First-principles data

Q: What does DFT (PBEsol) give for Ni₂PdIrMn₄ (Cmmm, No. 65) (at 10 GPa)?
A: The net spin moment is 0.60 Bohr magnetons per atom.

Q: What does r2SCAN meta-GGA give for Ni₃PtFe₂ (P4/mmm, No. 123) (-0.8% (001) biaxial strain)?
A: The net spin moment is 1.32 Bohr magnetons per atom.

Task: estimate the MVS result for Nd2MnReSn2 (P-4m2) (at 4.5 GPa) (remark: doubtful).
Answer: net spin moment 0.56 Bohr magnetons per atom

Q: What does DFT-LDA give for WFe2Ni (P4/mmm) (+1.6% biaxial strain in the (001) plane, other dimensions held)?
A: The net spin moment is 0.00 Bohr magnetons per atom.

Task: estimate the HSE06 hybrid DFT result for β-MnNi (under uniaxial strain of -2% in the [001] direction).
Answer: net spin moment 2.50 Bohr magnetons per atom

Q: What does DFT (PBEsol) give for V₂Pb₃O₇ (I4/mmm, No. 139)?
A: The net spin moment is 0.02 Bohr magnetons per atom.

Q: What does DFT (PBEsol) give for Al₂Cu₃Co₃Ni₂ (Pm, No. 6)?
A: The net spin moment is 0.46 Bohr magnetons per atom.

Q: What does WC give for InNiPtMn (F4̄3m, No. 216) (at 4 GPa)?
A: The net spin moment is 1.03 Bohr magnetons per atom.

Task: estimate the vdW-DF2 result for PdCo₆Ge₄ (P3m1, No. 156).
Answer: net spin moment 0.31 Bohr magnetons per atom

Q: What does r2SCAN meta-GGA give for PtFeO₄ (Imm2, No. 44)?
A: The net spin moment is 0.00 Bohr magnetons per atom.

Q: What does MVS give for SnAuCo₂ (P4/mmm, No. 123)?
A: The net spin moment is 0.63 Bohr magnetons per atom.

Q: What does r2SCAN meta-GGA give for Ir₃Fe (Pm3̄m, No. 221) (in the UIr₃ lattice)?
A: The net spin moment is 1.12 Bohr magnetons per atom.

Task: estimate the r2SCAN+rVV10 result for H₄CrO₂I₂ (Pmna, No. 53) (at 2.5 GPa).
Answer: net spin moment 0.44 Bohr magnetons per atom

Q: What does DFT (PBEsol) give for Mn7Co (I4/mmm)?
A: The net spin moment is 0.04 Bohr magnetons per atom.

Task: estimate the optB86b-vdW+SOC result for FeCaSb₂ (P4/nmm, No. 129).
Answer: net spin moment 0.00 Bohr magnetons per atom

Task: estimate the DFT (PBEsol) result for NiIrFeNb (Pmmm, No. 47) (moments aligned ↑↑↓).
Answer: net spin moment 0.15 Bohr magnetons per atom

Q: What does DFT-LDA give for Fe₅Hf (F4̄3m, No. 216) (+1% (001) biaxial strain)?
A: The net spin moment is 1.54 Bohr magnetons per atom.

Task: estimate the BLYP result for Re₂Ba₆N₆O (R3̄, No. 148) (+1.6% (0001) biaxial strain).
Answer: net spin moment 0.00 Bohr magnetons per atom

Q: What does r2SCAN meta-GGA give for CoAg₂Sr₂O₂Se₂ (I4/mmm, No. 139)?
A: The net spin moment is 0.28 Bohr magnetons per atom.

Task: estimate the DFT (PBEsol) result for Ni₂Au₄VTa (C222, No. 21).
Answer: net spin moment 0.31 Bohr magnetons per atom

Task: estimate the HISS result for beta-MnO₂ (P4₂/mnm, No. 136) (-0.75% (001) biaxial strain).
Answer: net spin moment 0.00 Bohr magnetons per atom

Q: What does r2SCAN meta-GGA give for CoRuAcO₆ (P3̄1m, No. 162)?
A: The net spin moment is 0.44 Bohr magnetons per atom.

Q: What does DFT (PBEsol) give for GaCr₃C₂ (P6₃/mmc, No. 194)?
A: The net spin moment is 0.24 Bohr magnetons per atom.

Q: What does PBEsol+SOC give for Mn₄YBaP₄ (P4/mmm, No. 123) (at 4.5 GPa)?
A: The net spin moment is 0.53 Bohr magnetons per atom.

Q: What does r2SCAN+SOC give for Pd₃Mn₂Ge (P3̄m1, No. 164) (at 6 GPa)?
A: The net spin moment is 1.48 Bohr magnetons per atom.

Q: What does HSE06 hybrid DFT give for Ni8N (Fm-3m)?
A: The net spin moment is 0.58 Bohr magnetons per atom.

Task: estimate the HSE06 hybrid DFT result for beta-U₃O₈.
Answer: net spin moment 0.18 Bohr magnetons per atom

Task: estimate the DFT (PBEsol) result for VHfO₄ (P4̄2₁m, No. 113) (in the HfNbO₄ lattice).
Answer: net spin moment 0.17 Bohr magnetons per atom

Q: What does PBEsol+U give for Mn₂BaF₆ (P3̄1m, No. 162) (in the PbMn₂F₆ lattice)?
A: The net spin moment is 1.11 Bohr magnetons per atom.

Q: What does r2SCAN meta-GGA give for Pd₂Ni₃Rh (P4/mmm, No. 123)?
A: The net spin moment is 0.72 Bohr magnetons per atom.

Task: estimate the HSE06 hybrid DFT result for Co₂O (Pnnm, No. 58).
Answer: net spin moment 1.46 Bohr magnetons per atom

Task: estimate the SCAN+rVV10 result for Fe₂CuAuO₄ (P6̄m2, No. 187) (+2.4% (0001) biaxial strain).
Answer: net spin moment 1.24 Bohr magnetons per atom